Calculated properties

formula & case & functional & remark & final-state Bader charge of Zr, including the core-hole charge [e] \\
\hline
hydroxylated monoclinic ZrO$_2$($\bar{1}$11) surface (4.5 bridging OH/nm²) & surface Zr atom (bonded to 7 O and H, and to Si of the adsorbate; 1.2 Å below the adsorbate-free surface's top heavy atom) beside reacted SiH2I2 (split into SiH2 (on O and Zr), I (on Zr) and I (with no bond to the surface)), coverage = 0.75/nm2 & r2SCAN on r2SCAN+rVV10 geometries & other products may be lower; less sure, as electrons probably drifted into a level that the hole pulls down & 2.65 \\